First-principles data

Within r2SCAN, for the best-conducting or the mean polarisation, orthorhombic scandium zirconium silicide (ScZrSi3) (Pmmn) is found to have a lowest plasmon energy ħω_p (highest-conductivity or averaged polarization) of 17.55 eV.

orthorhombic lutetium yttrium sulfide (Lu2YS4) (Cmmm) (wavelength: 633, thickness: 10) was studied in PBEsol, for the best-conducting or the mean polarisation, where its lowest plasmon energy ħω_p (highest-conductivity or averaged polarization) equals 1.54 eV.

Within r2SCAN, for the best-conducting or the mean polarisation, tetragonal bismuth thorium telluride (BiThTe) (P4/nmm) is found to have a lowest plasmon energy ħω_p (highest-conductivity or averaged polarization) of 15.74 eV.

tetragonal Na-Li-In compound NaLiIn5 (P4/mmm) was studied in r2SCAN, for the best-conducting or the mean polarisation, where its lowest plasmon energy ħω_p (highest-conductivity or averaged polarization) equals 11.22 eV.

orthorhombic calcium platinum nitride (CaPtN) (Amm2) was studied in r2SCAN+rVV10, for the best-conducting or the mean polarisation, where its lowest plasmon energy ħω_p (highest-conductivity or averaged polarization) equals 4.04 eV.

orthorhombic actinium niobium oxide (AcNbO3) (Imma) (wavelength: 633, thickness: 200) was studied in PBEsol, for the best-conducting or the mean polarisation, where its lowest plasmon energy ħω_p (highest-conductivity or averaged polarization) equals 2.71 eV.

Mg2Pt2Sn (P3m1) was studied in r2SCAN, for the best-conducting or the mean polarisation (remark: above a zero of ε1 at 2.18 eV that is too damped to count), where its lowest plasmon energy ħω_p (highest-conductivity or averaged polarization) equals 14.74 eV.

CaPdSb (Pnma) (wavelength: 633, thickness: 10) was studied in PBE, for the best-conducting or the mean polarisation, where its lowest plasmon energy ħω_p (highest-conductivity or averaged polarization) equals 12.30 eV.

rhombohedral scandium niobium carbide (ScNbC2) (R-3m) was studied in r2SCAN, for the best-conducting or the mean polarisation (remark: above a zero of ε1 at 0.58 eV that is too damped to count), where its lowest plasmon energy ħω_p (highest-conductivity or averaged polarization) equals 16.23 eV.

cubic magnesium palladium arsenide (MgPdAs) (F-43m) was studied in r2SCAN, for the best-conducting or the mean polarisation, where its lowest plasmon energy ħω_p (highest-conductivity or averaged polarization) equals 2.17 eV.

Within r2SCAN+rVV10, for the best-conducting or the mean polarisation, BaZnSb2 (I4/mmm) (remark: above a zero of ε1 at 1.68 eV that is too damped to count) is found to have a lowest plasmon energy ħω_p (highest-conductivity or averaged polarization) of 12.18 eV.

Within r2SCAN+rVV10, for the best-conducting or the mean polarisation, Mg2Pt3CuBi3 (P3m1) (remark: above a zero of ε1 at 2.07 eV that is too damped to count) is found to have a lowest plasmon energy ħω_p (highest-conductivity or averaged polarization) of 14.07 eV.

hexagonal Sr-Pd-Ga compound SrPd2Ga (P6_3/mmc) was studied in r2SCAN, for the best-conducting or the mean polarisation (remark: above a zero of ε1 at 6.55 eV that is too damped to count), where its lowest plasmon energy ħω_p (highest-conductivity or averaged polarization) equals 10.57 eV.

tetragonal Sr-Mg-Sn compound SrMg2Sn2 (P4/nmm) (wavelength: 633, thickness: 10) was studied in r2SCAN+rVV10, for the best-conducting or the mean polarisation (remark: above a zero of ε1 at 1.45 eV that is too damped to count), where its lowest plasmon energy ħω_p (highest-conductivity or averaged polarization) equals 11.70 eV.

Within PBEsol, for the best-conducting or the mean polarisation, tetragonal Mg-Hg-Cd compound MgHgCd (P4mm) (wavelength: 300, thickness: 10) is found to have a lowest plasmon energy ħω_p (highest-conductivity or averaged polarization) of 8.20 eV.

cubic Ca-Lu-Pd compound CaLu3Pd4 (Im-3m) (wavelength: 633, thickness: 10) was studied in PBEsol, for the best-conducting or the mean polarisation, where its lowest plasmon energy ħω_p (highest-conductivity or averaged polarization) equals 10.71 eV.